Calculated properties

rev-vdW-DF2 predicts that Rh(hfac)(CO)2 adsorbed on Rh(211) precovered with 5.6 NH per nm² (1.78 nm² cell, hfac: hexafluoroacetylacetonate) has a shortest adsorbate-surface Rh-Rh bond length of 2.73 Å, a closest C(ads)–Rh(surf) contact of 1.93 Å, a closest O(ads)–Rh(surf) contact of 2.23 Å, a longest Rh-C bond length in the adsorbate of 2.05 Å, a longest C-O bond length in the adsorbate of 1.39 Å and a longest Rh-O bond length in the adsorbate of 2.18 Å.